{"compound": "wurtzite GaN", "space_group": "P63mc", "system": "Ca on Ga's site next to Sn on Ga's site, charge +1, spin 1/2, about C1 symmetry, nucleus: Ga with 4 N at 1.92 to 1.96 Å, 1.96 Å from the atom with the most spin", "method": "r2SCAN on HSE06 geometries", "⁶⁹Ga quadrupole coupling constant [MHz]": 18.6, "atomic spin population (Voronoi partitioning) [electrons]": -0.008}